With DD-PBE0 on HSE06 geometries, we obtain for Zr on Hf's site in monoclinic HfO2 [P21/c] (charge -1, spin 1/2, about C1 symmetry) a total hafnium spin population of 0.25 electrons, a total oxygen spin population of 0.32 electrons and a total zirconium spin population of 0.43 electrons.
With HSE06 (partly with r²SCAN force constants) + T-matrix and Boltzmann transport, we obtain for Gd on Al's site in wurtzite AlN [P63mc] (neutral, 1e20 defects/cm³) (remark: the same calculation in r2SCAN missed its lab check) an average phonon-defect scattering rate at 2 THz of 13 ns⁻¹, an average phonon-defect scattering rate at 3 THz of 760 ns⁻¹, an average phonon-defect scattering rate at 4 THz of 170 ns⁻¹, an average phonon-defect scattering rate at 6 THz of 83 ns⁻¹, an average phonon-defect scattering rate at 8 THz of 98 ns⁻¹ and an average phonon-defect scattering rate at 12 THz of 85 ns⁻¹.
With LAK on r²SCAN geometries, we obtain for a Zn atom (bonded to 4 O; 2.73 Å from the defect) at an O vacancy (charge 0; the missing O was bonded to 3 In and 1 Zn; nearest metals In at 1.4 Å, In at 2.0 Å, In at 2.7 Å, Zn at 2.7 Å and Ga at 3.1 Å) in a-InGaZnO4 model prepared by cooling at 3 K/ps (remark: such values missed their lab check; a learned potential made the glass; it may ionize in a larger cell) a ⁶⁷Zn NQCC (C_Q) of 21.5 MHz.
Calculations on Er-doped polar orthorhombic HfO2 (Pca2₁) with Er on 18.8% of cation sites and charge-compensating vacancies on 4.69% of O sites (zero stress, one Hf26Er6O61 special quasirandom structure (SQS)) with HSE06 hybrid DFT (remark: not checked against measurements; the polar phase is strongly distorted) yield a BH of 204 GPa and an isotropic aggregate shear modulus, (GV + GR)/2 of 90 GPa.